At the ωB97M-V/SMD//B3LYP-D4 level, the second transition state for cleavage of the Sc–N bond in the ScN cluster model ScCl2(H2O)-NHSc(OH)2(H2O) by HF2⁻ in water (3 further explicit waters, etchant at 1 mol/L, a path on which the metal first binds the new group; at this point: Sc-F forms) shows a Wiberg index of the scissile Sc–N bond to the leaving group of 0.53, a partial charge on the central Sc from IAO population analysis of 1.24 e, an IAO charge q(N) of the leaving atom of -1.00 e and a Sc-F Wiberg bond order (forming bond) of 0.08.
At the ωB97M-V/SMD//B3LYP-D4 level, the TS of water-induced Sc–N bond cleavage in Sc(OH)F(H2O)–NHSc(OH)2(H2O), a ScN cluster model, in aqueous solution (3 further explicit waters, in pure water, hydrolysis; at this point: Sc-N breaks and H transfer) shows a Wiberg index of the scissile Sc–N bond to the leaving group of 0.13, a partial charge on the central Sc from IAO population analysis of 1.42 e and an IAO charge q(N) of the leaving atom of -0.96 e.